Calculated properties

According to r2SCAN on r2SCAN+rVV10 geometries, a surface Zn atom (bonded to 3 O and F; 1.2 Å below the adsorbate-free surface's top heavy atom; one of 4 alike) beside reacted acetic acid (split into C2H3O2 (on Zn) and H (on F)) on fluorinated wurtzite ZnO(0001), with 5.6 bridging F per nm² (at a coverage of 0.92/nm²) (remark: the slab has an unscreened polarization field; other products may be lower) has a Bader charge of Zn (ground state) of 1.32 e, a Bader charge of Zn (with the core hole, counting its charge) of 1.91 e and a range of the initial-state Zn 2p3/2 shifts over the like atoms (highest less lowest) of 0.44 eV.